## Co_i (intralayer) in free-standing monolayer 1T-PtSe2
r2SCAN+rVV10 results
ground-state charge for electron chemical potential at midgap: 0.00 e

## Pt-for-Pd substitution in suspended single-layer penta-PdS2
DFT-HSE06 results
ground-state charge for electron chemical potential at midgap: 0.00 e
q of the only stable charge state: 0.00 e